Relaxed structures from a DFT study of one HCl molecule in amorphous GeSe2

They can include metastable forms, forms that only their symmetry keeps from distorting, and reference structures, such as a clean host or a free molecule. Many lattices were held, and may come from another functional. Learned potentials proposed many of the starting structures, and made any amorphous part.

A cell of the film with one added HCl (1 Cl, 34 Ge, 1 H and 68 Se atoms), relaxed in r2SCAN+rVV10:
104
Lattice="14.4029 -0.4137 -0.1666 -0.4284 14.7986 0.2895 -0.1702 0.2859 14.8278" pbc="T T T"
Ge 5.52 6.89 0.295
Se 5.375 4.503 0.544
Se 8.914 5.434 0.505
Se 9.081 12.696 0.836
Se 9.65 1.899 1.017
Se 0.693 12.67 0.965
Se 5.676 11.398 1.115
Ge 6.903 13.397 1.36
Se 12.739 5.062 1.492
Ge 3.403 8.198 2.018
Se 13.525 8.915 2.178
Se 5.675 7.75 2.531
Se 0.677 1.437 2.621
Se 1.853 6.543 2.681
Ge 5.077 4.331 2.898
Ge 12.524 6.903 2.964
Se 2.564 10.132 3.036
Se 11.644 -0.248 3.107
Se 7.432 -0.102 3.059
Ge 4.457 11.537 3.138
Se 4.55 1.993 3.193
Se 3.415 13.64 3.257
Se 7.165 4.719 3.972
Se 10.407 7.24 4.038
Ge 2.307 2.05 4.156
Ge 3.294 5.466 4.171
Ge 13.836 -0.148 4.316
Se -0.227 12.699 4.347
Se 13.797 6.415 4.928
Se 5.984 11.02 4.881
Ge 10.422 0.013 5.068
Ge 1.893 13.311 5.104
Se 11.358 3.47 5.25
Ge 6.702 13.248 5.219
Se 9.332 2.176 5.284
Ge 6.357 1.763 5.373
Se 1.877 4.032 5.363
Se 4.361 6.831 5.775
Ge 11.897 7.452 5.904
Se 2.301 0.585 6.011
Se 12.099 9.818 6.025
Se 8.88 12.824 6.039
Ge 6.122 5.209 6.068
Se 1.599 9.975 6.716
Se 5.294 14.413 6.715
Se 12.168 0.336 6.821
Se 2.814 11.964 6.872
Se 5.369 3.204 7.077
Se 7.916 6.322 7.149
Ge 11.728 4.15 7.524
Ge 13.914 10.172 7.548
Se 13.945 3.409 7.935
Se 11.448 6.476 8.008
Se 1.671 6.777 8.207
Se 5.086 8.986 8.188
Se -0.177 12.898 8.257
Ge 12.05 13.145 8.636
Se 10.462 11.444 8.683
Ge 10.783 0.964 8.78
Se 8.618 0.061 8.931
Ge 6.736 7.385 8.902
Se 10.257 3.237 9.143
Se 6.671 11.478 9.076
Ge 3.624 7.547 9.381
Se 13.326 9.134 9.598
Ge 8.646 12.6 9.775
Se 2.416 0.252 10.009
Se 5.239 5.914 10.022
Ge 0.561 7.863 10.033
Se 8.562 8.279 10.132
Se 2.442 4.067 10.244
Ge 0.095 4.367 10.357
Se 11.883 14.606 10.5
Se 6 0.055 10.893
Ge 7.329 10.154 10.961
Se 2.509 8.674 11.129
Se 13.659 5.919 11.16
Ge 1.885 2.085 11.43
Se 14.02 2.248 11.797
Se 8.668 11.811 12.02
Ge 3.404 14.557 12.148
Se 9.543 0.498 12.349
Se 5.62 9.403 12.419
Se -0.401 13.495 12.362
Se 7.207 3.418 12.52
Ge 7.232 1.03 12.663
Se 11.027 4.289 12.94
Se 3.335 12.288 12.871
Se 3.135 1.471 13.352
Se 7.009 7.709 13.493
Se 11.345 8.026 13.534
Se 0.446 9.83 13.552
Ge 1.092 12.145 13.626
H 0.63 3.934 13.679
Ge 9.002 3.699 14.059
Se 11.392 11.319 14.438
Ge 12.982 13.062 14.354
Cl 1.426 4.54 14.521
Se 3.314 8.242 14.487
Ge 10.18 0.274 14.619
Ge 11.042 5.963 14.628
Se 12.558 0.385 14.685
Se 6.12 0.669 14.714
Ge 12.847 9.464 14.704

A cell of the film with one added HCl (1 Cl, 34 Ge, 1 H and 68 Se atoms), relaxed in r2SCAN+rVV10:
104
Lattice="14.4029 -0.4137 -0.1666 -0.4284 14.7986 0.2895 -0.1702 0.2859 14.8278" pbc="T T T"
Ge 5.553 6.897 0.318
Se 8.931 5.446 0.531
Se 5.405 4.511 0.588
Se 9.072 12.729 0.802
Se 0.733 12.751 0.915
Se 9.656 1.923 0.994
Se 5.655 11.443 1.042
Ge 6.894 13.427 1.32
Se 12.758 5.008 1.449
Ge 3.407 8.209 1.997
Se 13.641 8.824 2.168
Se 5.674 7.778 2.547
Se 0.697 1.423 2.591
Se 1.868 6.551 2.683
Ge 5.093 4.34 2.941
Ge 12.566 6.844 2.937
Se 7.429 -0.098 3.035
Se 2.549 10.167 2.951
Se 11.646 -0.268 3.084
Ge 4.442 11.572 3.069
Se 4.552 2 3.182
Se 3.391 13.67 3.209
Se 10.445 7.301 3.929
Ge 2.309 2.051 4.141
Se 7.154 4.728 4.074
Ge 3.293 5.473 4.184
Ge 13.841 -0.165 4.281
Se -0.208 12.687 4.338
Se 5.972 11.011 4.785
Se 13.759 6.348 4.946
Ge 10.429 0.007 5.047
Ge 1.912 13.316 5.086
Se 11.334 3.497 5.216
Ge 6.702 13.224 5.176
Se 9.336 2.167 5.263
Se 1.832 4.037 5.324
Ge 6.323 1.724 5.379
Se 4.35 6.806 5.835
Ge 11.88 7.5 5.845
Se 12.192 9.858 5.933
Se 2.298 0.59 5.997
Se 8.88 12.816 6.008
Ge 6.033 5.116 6.153
Cl 8.591 9.243 6.219
H 8.244 8.001 6.504
Se 1.659 9.977 6.723
Se 5.285 14.358 6.69
Se 12.182 0.351 6.786
Se 2.865 11.976 6.843
Se 5.226 3.102 7.074
Se 7.851 6.012 7.41
Ge 11.7 4.193 7.492
Ge 13.956 10.189 7.508
Se 11.349 6.519 7.937
Se 13.92 3.498 7.951
Se 1.697 6.795 8.238
Se 5.177 8.915 8.208
Se -0.13 12.912 8.24
Se 10.518 11.465 8.617
Ge 12.099 13.172 8.617
Ge 10.804 0.981 8.749
Se 8.653 0.042 8.908
Se 10.232 3.244 9.098
Ge 6.727 7.305 9.076
Se 6.724 11.457 9.106
Ge 3.627 7.587 9.429
Se 13.293 9.131 9.524
Ge 8.707 12.584 9.754
Se 2.367 0.284 9.993
Ge 0.565 7.916 10.03
Se 12.37 -0.13 10.171
Se 2.402 4.075 10.225
Se 5.164 5.946 10.232
Se 8.596 8.224 10.209
Ge 0.061 4.408 10.399
Se 5.989 0.093 10.862
Ge 7.402 10.15 10.992
Se 2.495 8.824 11.086
Se 13.696 5.993 11.207
Ge 1.825 2.109 11.435
Se 14.005 2.323 11.865
Se 8.807 11.788 11.994
Ge 3.385 14.59 12.101
Se 9.527 0.542 12.316
Se -0.468 13.442 12.33
Se 7.184 3.463 12.517
Se 5.687 9.444 12.464
Ge 7.214 1.072 12.637
Se 3.323 12.316 12.809
Se 10.991 4.331 12.894
Se 3.101 1.468 13.334
Se 7.059 7.733 13.543
Se 11.35 8.051 13.566
Se 0.472 9.846 13.557
Ge 1.09 12.169 13.59
Ge 8.99 3.729 14.047
Ge 12.979 13.068 14.35
Se 3.346 8.223 14.467
Ge 10.173 0.302 14.582
Ge 11.051 5.967 14.616
Se 11.416 11.314 14.577
Se 12.551 0.396 14.653
Se 6.114 0.712 14.694
Ge 12.887 9.459 14.728

A cell of the film with one added HCl (1 Cl, 34 Ge, 1 H and 68 Se atoms), relaxed in r2SCAN+rVV10:
104
Lattice="14.4029 -0.4137 -0.1666 -0.4284 14.7986 0.2895 -0.1702 0.2859 14.8278" pbc="T T T"
Ge 5.532 6.903 0.287
Se 5.368 4.515 0.548
Se 8.937 5.468 0.515
Se 9.101 12.751 0.815
Se 9.652 1.94 0.999
Se 0.674 12.691 0.951
Se 5.665 11.424 1.095
Ge 6.914 13.416 1.336
Se 12.799 5.026 1.425
Ge 3.399 8.19 1.99
Se 13.49 8.897 2.185
Se 5.672 7.778 2.518
Se 0.721 1.438 2.595
Se 1.871 6.508 2.643
Ge 5.092 4.338 2.907
Cl 8.88 10.011 2.897
Se 7.435 -0.091 3.044
Ge 12.593 6.827 2.953
Se 2.54 10.129 2.993
Se 11.63 -0.254 3.09
Ge 4.416 11.557 3.094
Se 4.582 1.998 3.215
Se 3.378 13.653 3.241
H 7.79 10.404 3.496
Se 7.182 4.746 3.967
Se 10.476 7.033 4.042
Ge 2.327 2.047 4.16
Ge 3.302 5.464 4.173
Ge 13.829 -0.128 4.282
Se -0.267 12.707 4.337
Se 13.906 6.443 4.915
Se 5.922 11.05 4.883
Ge 10.418 0.017 5.056
Ge 1.857 13.305 5.09
Ge 6.695 13.278 5.213
Se 9.378 2.207 5.261
Se 11.472 3.398 5.252
Ge 6.395 1.788 5.39
Se 1.889 4.026 5.368
Se 4.358 6.847 5.767
Ge 11.951 7.391 5.882
Se 2.287 0.572 6.008
Se 12.028 9.768 6.016
Se 8.866 12.828 6.028
Ge 6.14 5.244 6.062
Se 1.531 9.957 6.647
Se 5.284 14.437 6.703
Se 12.162 0.322 6.815
Se 2.768 11.927 6.838
Se 5.399 3.238 7.081
Se 7.923 6.382 7.136
Ge 11.806 4.114 7.521
Ge 13.858 10.156 7.515
Se 14.005 3.373 7.997
Se 11.516 6.435 7.995
Se 1.672 6.766 8.221
Se 5.076 9.023 8.168
Se -0.198 12.874 8.242
Ge 12.042 13.145 8.642
Se 10.445 11.453 8.695
Ge 10.8 0.971 8.779
Se 8.627 0.084 8.908
Ge 6.736 7.436 8.892
Se 10.281 3.241 9.109
Se 6.653 11.512 9.084
Ge 3.62 7.581 9.367
Se 13.301 9.122 9.579
Ge 8.632 12.626 9.772
Se 2.381 0.269 10.025
Se 5.245 5.959 10.013
Ge 0.558 7.876 10.029
Se 8.564 8.328 10.12
Se 12.352 -0.157 10.199
Se 2.47 4.073 10.318
Ge 0.12 4.369 10.427
Se 5.986 0.086 10.883
Ge 7.327 10.19 10.967
Se 2.503 8.737 11.095
Se 13.694 5.943 11.198
Ge 1.862 2.091 11.483
Se 14.039 2.293 11.892
Se 8.659 11.857 12.023
Ge 3.392 14.559 12.136
Se 9.529 0.566 12.311
Se 5.624 9.421 12.42
Se -0.439 13.466 12.351
Se 7.175 3.465 12.526
Ge 7.216 1.075 12.648
Se 10.997 4.316 12.9
Se 3.32 12.29 12.858
Se 3.122 1.43 13.381
Se 7.023 7.732 13.492
Se 11.368 8.023 13.509
Se 0.447 9.833 13.562
Ge 1.077 12.151 13.62
Ge 8.987 3.74 14.05
Ge 12.951 13.058 14.346
Se 3.319 8.235 14.459
Se 11.37 11.309 14.478
Ge 10.167 0.324 14.578
Ge 11.061 5.967 14.607
Se 12.547 0.393 14.663
Se 6.124 0.693 14.708
Ge 12.843 9.463 14.708

A cell of the film with one added HCl (1 Cl, 34 Ge, 1 H and 68 Se atoms), relaxed in r2SCAN+rVV10:
104
Lattice="14.4029 -0.4137 -0.1666 -0.4284 14.7986 0.2895 -0.1702 0.2859 14.8278" pbc="T T T"
Ge 5.617 6.9 0.362
Se 5.335 4.52 0.56
Se 8.926 5.461 0.653
Se 9.007 12.769 0.816
Se 0.705 12.859 0.874
Se 9.6 1.938 1.006
Se 5.538 11.481 1.059
Ge 6.811 13.46 1.288
Se 12.718 4.956 1.516
Ge 3.457 8.207 2.023
Se 13.675 8.743 2.272
Se 0.683 1.39 2.609
Se 1.898 6.53 2.62
Se 5.714 7.745 2.601
Ge 5.064 4.306 2.91
Se 11.665 -0.275 3.043
Se 7.398 -0.079 3.015
Ge 12.572 6.78 3.019
Se 2.568 10.111 3.05
Ge 4.438 11.545 3.139
Se 4.529 1.971 3.174
Se 3.388 13.642 3.261
Se 7.151 4.676 3.978
Se 10.469 7.243 4.06
Ge 2.302 2.027 4.152
Ge 3.284 5.454 4.163
Ge 13.828 -0.21 4.272
Se -0.192 12.645 4.376
Se 6.031 11.014 4.813
Ge 10.465 -0.007 5.016
Se 13.789 6.202 4.988
Ge 1.918 13.304 5.136
Se 11.343 3.493 5.242
Ge 6.716 13.251 5.166
Se 9.36 2.143 5.267
Se 1.836 4.021 5.322
Ge 6.347 1.731 5.36
Se 4.346 6.793 5.799
Ge 11.967 7.409 5.933
Se 12.335 9.759 5.923
Se 2.284 0.589 6.024
Se 8.896 12.813 5.967
Ge 6.085 5.141 6.068
Se 12.239 0.375 6.721
Se 5.322 14.378 6.705
Se 1.777 9.955 6.808
Se 2.949 11.984 6.862
Se 5.312 3.141 7.063
Se 7.908 6.184 7.151
Ge 11.706 4.139 7.536
Ge -0.343 10.596 7.711
Se 13.934 3.468 8.007
Se 11.423 6.468 8.024
Se 0.004 12.914 8.238
Se 1.695 6.793 8.255
Se 5.207 8.91 8.258
Se 10.705 11.464 8.383
Ge 12.229 13.212 8.533
Ge 10.792 0.916 8.697
Ge 6.77 7.214 8.943
Se 10.194 3.171 9.088
Se 6.975 11.292 9.169
Se 8.287 14.634 9.287
Ge 3.662 7.53 9.425
Se 13.373 9.176 9.577
Ge 8.98 12.405 9.754
Se 12.417 -0.13 10.111
Se 2.148 0.328 10.086
Se 5.204 5.827 10.074
Ge 0.599 7.913 10.069
Se 8.704 7.914 10.133
Se 2.353 4.102 10.42
Ge 0.01 4.44 10.451
Se 5.669 0.638 10.815
Ge 7.734 9.906 10.95
Se 2.563 8.719 11.146
Se 13.652 6.04 11.224
Ge 1.656 2.135 11.563
Se 9.456 11.297 11.83
Se 13.831 2.383 11.904
Ge 3.228 14.666 12.149
Se 13.678 12.805 12.157
Se 9.371 0.558 12.292
Se 5.932 9.322 12.408
Ge 7.086 1.211 12.639
Se 7.149 3.594 12.57
Se 3.198 12.351 12.757
Cl 6.413 12.69 12.796
Se 10.934 4.391 12.932
H 6.291 11.38 13.006
Se 2.841 1.409 13.478
Ge 0.988 12.177 13.582
Se 7.237 7.671 13.683
Se 11.354 8.06 13.657
Se 0.479 9.828 13.694
Ge 8.947 3.78 14.1
Ge 12.878 13.047 14.391
Ge 10.062 0.328 14.541
Se 3.472 8.322 14.486
Se 12.449 0.404 14.57
Se 6.018 0.771 14.701
Ge 11.038 5.977 14.689
Ge 12.886 9.445 14.855
Se 11.387 11.29 14.9

A cell of the film with one added HCl (1 Cl, 34 Ge, 1 H and 68 Se atoms), relaxed in r2SCAN+rVV10:
104
Lattice="14.4029 -0.4137 -0.1666 -0.4284 14.7986 0.2895 -0.1702 0.2859 14.8278" pbc="T T T"
Ge 5.434 6.903 0.221
H 8.325 8.597 0.188
Se 8.847 5.493 0.423
Se 5.271 4.521 0.478
Se 9.073 12.734 0.801
Se 0.646 12.71 0.939
Se 9.617 1.957 0.976
Se 5.651 11.432 1.09
Cl 8.994 9.011 1.238
Ge 6.893 13.424 1.326
Se 12.632 5.133 1.458
Ge 3.352 8.227 1.949
Se 13.416 9.001 2.106
Se 5.634 7.793 2.433
Se 0.671 1.475 2.583
Se 1.811 6.553 2.593
Ge 5.031 4.367 2.847
Ge 12.446 6.987 2.922
Se 7.41 -0.069 3.023
Se 2.531 10.153 2.997
Se 11.617 -0.219 3.08
Ge 4.423 11.57 3.107
Se 4.524 2.029 3.156
Se 3.376 13.671 3.228
Se 7.132 4.775 3.887
Ge 2.286 2.092 4.13
Ge 3.247 5.507 4.115
Se 10.359 7.301 4.062
Ge 13.811 -0.096 4.281
Se -0.258 12.745 4.338
Se 13.78 6.495 4.848
Se 5.945 11.063 4.859
Ge 10.396 0.052 5.04
Ge 1.865 13.353 5.087
Se 9.327 2.23 5.239
Se 11.365 3.507 5.215
Ge 6.68 13.288 5.189
Ge 6.35 1.816 5.327
Se 1.845 4.077 5.329
Se 4.329 6.893 5.692
Ge 11.89 7.495 5.885
Se 2.28 0.631 5.988
Ge 6.099 5.275 5.987
Se 12.069 9.865 6.009
Se 8.856 12.862 6.015
Se 1.573 10.024 6.706
Se 5.283 14.473 6.682
Se 12.137 0.378 6.796
Se 2.787 12.013 6.858
Se 5.353 3.277 7.013
Se 7.889 6.4 7.07
Ge 11.733 4.184 7.492
Ge 13.88 10.226 7.526
Se 13.936 3.425 7.932
Se 11.468 6.507 7.989
Se 5.05 9.051 8.117
Se 1.634 6.818 8.156
Se -0.194 12.946 8.247
Ge 12.038 13.205 8.63
Se 10.451 11.5 8.69
Ge 10.771 1.02 8.759
Ge 6.702 7.451 8.828
Se 8.606 0.116 8.899
Se 6.646 11.536 9.015
Se 10.229 3.288 9.09
Ge 3.589 7.609 9.312
Se 13.285 9.17 9.566
Ge 8.614 12.654 9.744
Se 5.208 5.976 9.946
Se 2.404 0.289 9.973
Ge 0.529 7.907 9.985
Se 8.52 8.337 10.082
Se 12.333 -0.097 10.181
Se 2.448 4.089 10.187
Ge 0.102 4.397 10.355
Se 5.993 0.075 10.847
Ge 7.281 10.211 10.905
Se 13.68 5.96 11.149
Se 2.478 8.751 11.053
Ge 1.876 2.128 11.406
Se 14.06 2.329 11.841
Se 8.591 11.87 11.992
Ge 3.399 14.588 12.099
Se 9.528 0.54 12.318
Se -0.392 13.585 12.333
Se 5.568 9.455 12.362
Se 7.171 3.441 12.47
Ge 7.213 1.056 12.622
Se 10.983 4.342 12.887
Se 3.319 12.334 12.863
Se 3.149 1.501 13.308
Se 6.927 7.705 13.382
Se 11.408 8.025 13.368
Se 0.407 9.898 13.504
Ge 1.069 12.204 13.6
Ge 8.963 3.745 14.007
Se 11.349 11.391 14.319
Ge 12.954 13.119 14.305
Se 3.241 8.278 14.41
Ge 10.153 0.322 14.591
Ge 10.98 6.037 14.551
Ge 12.781 9.526 14.619
Se 12.53 0.436 14.66
Se 6.105 0.691 14.675

A cell of the film with one added HCl (1 Cl, 34 Ge, 1 H and 68 Se atoms), relaxed in r2SCAN+rVV10:
104
Lattice="14.4688 0.1733 -0.3084 0.1747 14.6776 0.3222 -0.3135 0.3205 15.156" pbc="T T T"
Ge 10.188 3.694 0.044
Ge 1.497 3.215 0.364
Se 0.74 5.489 0.498
Se 4.124 7.538 0.569
Se 11.57 9.048 0.589
Ge 2.448 9.197 0.627
Se 6.345 12.466 0.566
Se 12.21 4.71 0.823
Ge 14.383 0.897 0.926
Ge 4.813 14.372 0.947
Ge 6.84 2.891 1.201
Se 8.198 9.94 1.558
Se 10.312 13.092 1.575
Se 0.283 13.005 1.668
Se 12.238 1.466 1.842
Se 9.113 2.799 1.946
Se 6.085 5.073 1.902
Se 5.683 1.139 2.247
Se 1.561 1.984 2.406
Ge 10.153 8.724 2.479
Se 1.377 9.485 2.726
Se 9.401 6.533 2.818
Ge 5.629 11.962 2.751
Ge 11.558 5.542 2.937
Se 3.723 13.306 2.885
Se 5.257 9.614 3.066
Ge 9.11 11.697 3.059
Se 13.306 7.114 3.213
Ge 11.597 14.218 3.235
Ge 6.151 4.61 4.237
Ge 3.198 9.642 4.225
Se 10.426 10.151 4.346
Se 7.344 12.573 4.336
Se 9.905 0.254 4.595
Se 13.149 13.038 4.58
Se 11.471 3.956 4.711
Se 7.354 2.635 4.794
Se 3.986 3.996 5.064
Se 2.587 11.583 5.448
Se 7.036 6.455 5.583
Ge 13.281 7.578 5.556
Se 3.437 7.776 5.646
Se 14.286 9.723 5.553
Ge 5.335 2.299 6.024
Se 4.743 14.746 6.225
Ge 11.687 13.849 6.298
Ge 10.564 5.335 6.443
Se 11.089 7.627 6.443
Ge 1.533 8.304 6.97
Se 8.266 5.267 7.139
Se 10.614 11.873 7.149
Se 0.334 6.276 7.326
Se 12.565 0.657 7.422
Ge 3.114 11.374 7.751
Ge 3.293 0.229 7.914
Ge 10.463 1.902 7.902
Se 2.175 2.329 7.898
Se 5.495 11.536 7.882
Se 6.027 2.78 8.232
Se 11.805 4.161 8.185
Se 1.758 13.258 8.305
Se 2.217 9.493 8.916
Se 3.804 5.851 8.978
Se 12.846 9.342 9.034
Ge 3.922 3.472 9.054
Ge 9.814 12.353 9.327
Se 8.113 14.013 9.603
Ge 6.017 12.842 9.802
Se 8.884 10.254 9.89
Se 9.863 6.967 10.217
Se 10.732 1.288 10.316
Se 4.532 14.589 10.349
Cl 14.076 2.537 10.389
Ge 11.195 5.027 10.448
H 12.89 1.956 10.47
Se 11.717 12.97 10.619
Ge 11.966 7.943 10.736
Ge 12.87 10.922 10.793
Se 7.774 3.741 10.873
Se 13.208 5.986 11.235
Se 3.714 3.174 11.399
Ge 3.758 5.546 11.354
Ge 9.984 3.145 11.511
Se 0.584 11.56 11.559
Se 5.785 11.664 11.85
Ge 7.991 10.883 12.002
Se 2.065 6.914 12.265
Se 11.882 9.553 12.474
Se 5.574 6.424 12.656
Ge 7.161 4.697 12.954
Se 7.973 8.913 13.322
Se 9.351 12.258 13.448
Se 10.467 2.3 13.664
Ge 0.545 11.311 13.905
Se 3.203 0.671 13.99
Se 6.466 2.734 14.042
Se 8.921 5.843 14.059
Se -0.272 2.112 14.287
Se 0.172 9.017 14.526
Se 13.332 12.959 14.518
Se 3.311 3.998 14.579
Ge 2.486 6.24 14.55
Ge 9.328 10.274 14.697
Se 2.727 11.59 14.75

A cell of the film with one added HCl (1 Cl, 34 Ge, 1 H and 68 Se atoms), relaxed in r2SCAN+rVV10:
104
Lattice="14.4688 0.1733 -0.3084 0.1747 14.6776 0.3222 -0.3135 0.3205 15.156" pbc="T T T"
Ge 10.187 3.708 0.081
Ge 1.484 3.285 0.334
Se 0.712 5.552 0.437
Se 4.13 7.585 0.503
Se 11.576 9.043 0.548
Ge 2.448 9.237 0.573
Se 6.409 12.528 0.589
Ge 14.352 0.947 0.865
Se 12.219 4.712 0.864
Ge 4.887 14.412 1.004
Ge 6.835 3.038 1.321
Se 8.215 9.92 1.536
Se 10.301 13.099 1.545
Se 0.283 13.059 1.603
Se 12.225 1.49 1.836
Se 9.113 2.923 2.039
Se 6.02 5.175 2.067
Se 5.692 1.222 2.302
Se 1.53 2.029 2.357
Ge 10.181 8.715 2.456
Se 1.366 9.505 2.665
Ge 5.649 11.971 2.746
Se 9.397 6.536 2.82
Se 3.746 13.334 2.876
Ge 11.55 5.542 2.974
Se 5.255 9.622 3.008
Ge 9.122 11.685 3.031
Se 13.28 7.138 3.216
Ge 11.592 14.222 3.207
Ge 3.192 9.633 4.156
Se 10.47 10.159 4.306
Se 7.367 12.536 4.344
Ge 6.14 4.678 4.392
Se 9.902 0.272 4.563
Se 13.151 13.066 4.566
Se 11.522 3.969 4.766
Se 7.325 2.668 4.859
Se 3.976 4.064 5.223
Se 2.567 11.558 5.388
Se 3.423 7.745 5.546
Se 14.293 9.722 5.543
Ge 13.27 7.585 5.559
Se 7.087 6.479 5.738
Ge 5.307 2.299 6.08
Se 4.639 14.786 6.167
Ge 11.673 13.866 6.278
Ge 10.606 5.32 6.513
Se 11.084 7.621 6.467
Ge 1.551 8.278 6.914
Se 10.62 11.867 7.103
Se 8.32 5.219 7.235
Se 0.344 6.26 7.288
Se 12.525 0.659 7.432
Ge 3.124 11.349 7.682
Se 5.496 11.579 7.753
Ge 10.422 1.865 8.026
Se 2.123 2.276 8.017
Se 1.708 13.196 8.219
Ge 3.412 14.85 8.213
Se 6.02 2.675 8.296
Se 11.785 4.124 8.28
Se 2.291 9.441 8.853
Se 3.818 5.782 8.96
Se 12.883 9.291 9.026
Ge 3.925 3.405 9.109
Ge 9.818 12.299 9.292
Se 8.108 13.93 9.622
Se 8.93 10.18 9.839
Ge 6.001 12.758 9.759
Se 9.854 6.969 10.229
Se 4.492 14.49 10.298
Se 10.879 1.3 10.4
Ge 11.135 5.006 10.535
Se 11.711 12.943 10.583
Ge 11.969 7.923 10.737
Ge 12.884 10.909 10.752
Se 7.754 3.679 10.947
Ge 3.801 5.547 11.341
Se 13.164 5.955 11.316
Se 3.76 3.178 11.463
Se 0.598 11.569 11.5
Ge 9.972 3.083 11.578
Se 5.716 11.356 11.661
Ge 7.968 10.786 11.934
Se 2.082 6.913 12.211
Se 11.899 9.556 12.45
Se 5.614 6.493 12.596
Cl 6.627 14.703 12.875
Ge 7.197 4.775 12.976
Se 7.982 8.852 13.302
Se 9.257 12.222 13.392
H 5.386 14.966 13.374
Se 10.439 2.27 13.751
Ge 0.558 11.345 13.846
Se 3.313 0.675 13.98
Se 9.008 5.874 14.048
Se -0.258 2.175 14.225
Se 6.49 2.887 14.173
Ge 2.473 6.297 14.509
Se 0.183 9.051 14.464
Se 13.337 12.988 14.457
Se 3.326 4.079 14.618
Ge 9.322 10.248 14.653
Se 2.733 11.633 14.711

A cell of the film with one added HCl (1 Cl, 34 Ge, 1 H and 68 Se atoms), relaxed in r2SCAN+rVV10:
104
Lattice="14.4688 0.1733 -0.3084 0.1747 14.6776 0.3222 -0.3135 0.3205 15.156" pbc="T T T"
Ge 10.177 3.697 0.058
Ge 1.51 3.213 0.352
Se 0.758 5.483 0.515
Se 4.138 7.532 0.568
Se 11.561 9.018 0.575
Ge 2.459 9.188 0.623
Se 6.353 12.468 0.56
Se 12.191 4.74 0.823
Ge 14.378 0.892 0.865
Ge 4.806 14.362 0.949
Ge 6.84 2.87 1.229
Se 8.207 9.937 1.552
Se 0.295 13.007 1.621
Se 10.322 13.099 1.555
Se 12.243 1.473 1.793
Se 6.077 5.056 1.917
Se 9.114 2.812 1.975
Se 5.663 1.125 2.265
Se 1.55 1.955 2.374
Ge 10.159 8.724 2.481
Se 1.397 9.493 2.726
Ge 5.643 11.954 2.744
Ge 11.553 5.552 2.949
Se 9.394 6.541 2.853
Se 3.724 13.278 2.883
Ge 9.127 11.703 3.041
Se 5.285 9.605 3.074
Se 13.295 7.136 3.21
Ge 11.612 14.231 3.206
Ge 3.22 9.637 4.22
Ge 6.131 4.597 4.253
Se 10.453 10.171 4.331
Se 7.362 12.573 4.323
Se 9.93 0.28 4.567
Se 13.184 13.079 4.554
Se 11.51 3.975 4.731
Se 7.315 2.607 4.812
Se 3.949 3.989 5.043
Se 2.618 11.576 5.455
Se 7.013 6.427 5.625
Ge 13.276 7.592 5.553
Se 3.452 7.77 5.64
Se 14.297 9.732 5.556
Ge 5.28 2.288 6.016
Se 4.639 14.75 6.193
Ge 11.726 13.898 6.271
Se 11.084 7.644 6.445
Ge 10.574 5.348 6.453
Ge 1.541 8.294 6.955
Se 8.277 5.231 7.146
Se 10.682 11.925 7.15
Se 0.331 6.275 7.312
Se 12.589 0.712 7.396
Ge 3.119 11.354 7.76
Ge 3.233 0.212 7.906
Se 2.079 2.289 7.941
Se 5.521 11.549 7.91
Ge 10.475 1.893 7.998
Se 5.961 2.773 8.22
Se 11.764 4.188 8.233
Se 1.733 13.209 8.32
Se 2.25 9.459 8.911
Se 3.744 5.801 8.979
Se 12.833 9.351 9.024
Ge 3.85 3.432 9.067
H 5.829 9.481 9.138
Ge 9.875 12.441 9.319
Se 8.164 14.108 9.533
Se 8.912 10.354 9.848
Ge 6.079 12.924 9.8
Cl 6.035 8.406 9.852
Se 9.814 7.028 10.206
Se 4.515 14.603 10.325
Se 11.003 1.374 10.364
Ge 11.102 5.067 10.489
Se 11.774 13.023 10.63
Ge 11.936 7.966 10.728
Ge 12.878 10.941 10.78
Se 7.758 3.593 10.883
Se 13.132 5.995 11.287
Se 3.69 3.135 11.414
Ge 3.745 5.509 11.358
Ge 10 3.113 11.532
Se 0.617 11.514 11.547
Se 5.855 11.808 11.871
Ge 8.027 10.923 11.983
Se 2.064 6.891 12.269
Se 11.889 9.573 12.466
Se 5.571 6.327 12.681
Ge 7.146 4.59 12.946
Se 7.966 8.932 13.268
Se 9.398 12.253 13.46
Se 10.481 2.299 13.698
Ge 0.555 11.286 13.891
Se 3.177 0.65 14.001
Se 8.879 5.802 14.031
Se 6.476 2.651 14.085
Se -0.266 2.148 14.239
Se 0.18 8.998 14.533
Se 13.327 12.927 14.491
Se 3.33 3.999 14.588
Ge 2.497 6.235 14.552
Ge 9.324 10.252 14.679
Se 2.735 11.576 14.738
